DFT results

Crystal  Symmetry  Method  Electron effective mass m* [m_e]  experiment
LuOI  No. 129  r²SCAN  1.95  -
Ag2SrGeS4  No. 23  r²SCAN  0.28  -
tetragonal CuI  -  r2SCAN+rVV10  0.24  CuI (F-43m): electron mass 0.33 m_e (weighted average over directions)
AgHg2AsO4  No. 55  r²SCAN  0.28  -
stannite-type Cu2HgGeS4  -  r²SCAN  0.10  -
BiAlTeO6  No. 163  r²SCAN  0.51  -
YCuTe2  No. 186  r2SCAN+rVV10  0.56  -
TlBa2TaO6  No. 225  r²SCAN  0.36  -
PbFCl-type CaHBr  -  r²SCAN  0.68  -
ordered Sr0.5Ca0.5O  No. 166  r²SCAN  0.55  -
MoO3  I4mm  r2SCAN+D4  0.27  -
BaCrSe2  Cmcm  r²SCAN  0.75  -
PbBi4Te7  No. 164  r²SCAN  0.29  electron mass 0.29 m_e (298 K, effective carrier mass, strongly degenerate n-type, plasma-edge reflectivity)
LuCuTe2  No. 11  r2SCAN+rVV10  0.49  -
Ba3Pb5S8  No. 160  r2SCAN+rVV10  0.38  -
CrOBr  No. 59  r2SCAN+rVV10  1.58  -
CsAgBr2  No. 63  r2SCAN+rVV10  0.34  -
AgIn2SbBr6  No. 225  r2SCAN+rVV10  0.29  -
cubic GaN  -  r²SCAN  0.18  electron mass 0.15 m_e (zincblende, band edge)
Sb2(AsO4)(PO4)  No. 6  r²SCAN  0.96  -
CdZnGe2O6  No. 61  r²SCAN  0.30  -
Sr2MnZnSb2F2  No. 115  r²SCAN  0.51  -
MoTeSe  No. 58  r²SCAN  0.44  -
ScTeI  No. 11  r2SCAN+D4  1.26  -
AsI3  No. 194  r2SCAN+D4  1.12  -
SiI2  R-3m  r2SCAN+D4  0.36  -
WMoSe2S2  No. 187  r2SCAN+D4  0.44  -
AgCrS2  No. 160  r²SCAN  0.71  -
SrMg4Sb2Te2  No. 164  r²SCAN  0.38  -
W2KrS4  No. 187  r2SCAN+rVV10  0.47  -
Cu4SI2  P21  r2SCAN+D4  0.39  -
vacancy-ordered double perovskite Rb2HfBr6  No. 225  r2SCAN+rVV10  1.64  -